{"compound": "Li6NH3", "space_group": "C2/c", "method": "PBE", "total magnetic moment per atom [μ_B/atom]": 0.00}
{"compound": "CrAsO4", "space_group": "P21/c", "method": "PBE", "total magnetic moment per atom [μ_B/atom]": 0.00}
{"compound": "hexagonal LiMgBO₃", "space_group": "P6̄", "method": "r²SCAN", "total magnetic moment per atom [μ_B/atom]": 0.00}
{"compound": "trigonal Eu₂MgF₆", "space_group": "P3̄", "method": "r²SCAN", "remark": "the magnetic order is undecided", "total magnetic moment per atom [μ_B/atom]": 1.56}
{"compound": "rhombohedral KH₃F₄", "space_group": "R3̄c", "method": "r²SCAN", "total magnetic moment per atom [μ_B/atom]": 0.00}
{"compound": "tetragonal ThPt₃B", "space_group": "P4mm", "method": "PBE", "total magnetic moment per atom [μ_B/atom]": 0.00}
{"compound": "tetragonal Ra₂SrUO₆", "space_group": "I4/m", "method": "r²SCAN", "total magnetic moment per atom [μ_B/atom]": 0.00}
{"compound": "CdTe", "space_group": "I4/mmm", "method": "PBE", "total magnetic moment per atom [μ_B/atom]": 0.00}
{"compound": "tetragonal Ta₄VSiB₂", "space_group": "I4/mcm", "method": "PBE", "total magnetic moment per atom [μ_B/atom]": 0.00}
{"compound": "LiFe2F6", "space_group": "P2", "method": "r2SCAN+U", "remark": "the magnetic order is undecided", "total magnetic moment per atom [μ_B/atom]": 0.44}
{"compound": "tetragonal BaPbAs", "space_group": "P4/nmm", "method": "r²SCAN", "total magnetic moment per atom [μ_B/atom]": 0.00}
{"compound": "rhombohedral Cu₂Mg₃S₄", "space_group": "R3̄m", "method": "PBEsol", "total magnetic moment per atom [μ_B/atom]": 0.00}
{"compound": "tetragonal FePt₂Ag", "space_group": "P4/mmm", "method": "r²SCAN", "total magnetic moment per atom [μ_B/atom]": 0.00}
{"compound": "orthorhombic Cr₂MnB₄", "space_group": "Immm", "method": "r²SCAN", "total magnetic moment per atom [μ_B/atom]": 0.00}
{"compound": "LuOBr", "space_group": "P4/nmm", "method": "r²SCAN", "total magnetic moment per atom [μ_B/atom]": 0.00}
{"compound": "Mn6FeAlSi2", "space_group": "P21", "method": "r²SCAN", "remark": "the magnetic order is undecided", "total magnetic moment per atom [μ_B/atom]": 0.38}